Computed values

InGa4P2Sb3 (R3m), (11-20) surface, 8.4 Å film / r²SCAN / surface energy γ 0.54 J m-2
orthorhombic Mo3 Ta1 Ti1 (Fmm2), (010) slab, 9.1 Å film / HSE06 (remark: doubtful: it includes the strain energy of another functional's geometry) / surface energy γ 2.71 J m-2
cubic Au1 Ca1 La1 Pd1 (F-43m), (110) slab, 10.2 Å film / PBEsol / surface energy γ 0.82 J m-2
orthorhombic Au1 Na2 O2 Rb1 (Pnnm), (100) slab, 11.2 Å film / HSE06 / surface energy γ 0.55 J m-2
hexagonal Laves phase NbCr2, (10-10) slab, 8.4 Å film / PBEsol / surface energy γ 3.24 J m-2
Ba2Pt6GaAs (R-3m), (11-20) surface, 10.0 Å film / HSE06 (remark: doubtful: it includes the strain energy of another functional's geometry) / surface energy γ 0.94 J m-2
HfPtGe (Pnma), (001) surface, 15.3 Å film / mBEEF (remark: doubtful: it includes the strain energy of another functional's geometry) / surface energy γ 2.18 J m-2
Zr3NiCu2Al3 (P-62m), (10-10) surface, 5.6 Å film / SevenNet-l3i5 (machine-learned potential) / surface energy γ 1.77 J m-2
hexagonal Co3 Ge1 Hf2 (P63/mmc), (10-10) slab, 12.9 Å film / PBEsol / surface energy γ 2.71 J m-2
hexagonal Au3 Zn1 (P-6m2), (11-20) slab, 7.3 Å film / HSE06 (remark: doubtful: it includes the strain energy of another functional's geometry) / surface energy γ 0.95 J m-2
ZnTe (P6422), (11-20) surface, 5.0 Å film / HSE06 / surface energy γ 0.34 J m-2 [experiment: ZnTe (F-43m): surface energy 0.56 J/m² ((110) face, fracture energy, fracture experiments)]
La3Ni2Ge2 (Immm), (100) surface, 4.3 Å film / PBEsol / surface energy γ 1.16 J m-2
tetragonal Ge1 In2 N4 Zn1 (I-42m), (100) slab, 7.1 Å film / r²SCAN / surface energy γ 2.59 J m-2
tetragonal As1 Cr3 N1 (I4/mcm), (100) slab, 5.3 Å film / r²SCAN (remark: doubtful: the cells may be in different spin or electronic states, so their differences needn't come from the stated change) / surface energy γ 0.52 J m-2
monoclinic Ba1 Bi1 Ge1 Pt2 (P21/m), (010) slab, 9.3 Å film / rMS-RPBEl (remark: doubtful: it includes the strain energy of another functional's geometry) / surface energy γ 0.59 J m-2
orthorhombic Ga1 Ge3 Ti2 (Amm2), (110) slab, 7.7 Å film / r²SCAN+SOC (remark: doubtful: it includes the strain energy of another functional's geometry) / surface energy γ 1.34 J m-2